DFT results

| Crystal | Symmetry | System | Functional | Remark | ¹⁴N quadrupole coupling constant e²qQ/h [MHz] | Integrated spin magnetization in the atom's Voronoi volume [electrons] |
|---|---|---|---|---|---|---|
| wurtzite gallium nitride | P6_3mc | K-for-Ga substitution, charge 0, spin 1, about Cs symmetry, nucleus: N with 4 Ga at 1.93 to 1.96 Å, 2.83 Å from the atom with the most spin, mean of 2 alike | r2SCAN on HSE06 geometries | - | -0.17 | 0.051 |
| wurtzite aluminum nitride | - | Ir-for-Al substitution, charge 0, spin 1, about C3v symmetry, nucleus: N with 4 Al at 1.87 to 1.90 Å, 4.79 Å from the atom with the most spin, mean of 6 alike | r2SCAN on HSE06 geometries | - | -0.27 | 0.011 |
| h-boron nitride | P6_3/mmc | Si-O pair (Si_B–O_N), at the measured lattice, charge -1, spin 1/2, about C1 symmetry, nucleus: N with 3 B at 1.42 to 1.52 Å, 3.12 Å from the atom with the most spin | r2SCAN on HSE06 geometries | this charge is never the stable one | -0.63 | 0.029 |